{"compound": "AlBGa4N6", "space_group": "R3", "method": "PBEsol+D3(BJ)", "theoretical band gap [eV]": 2.71}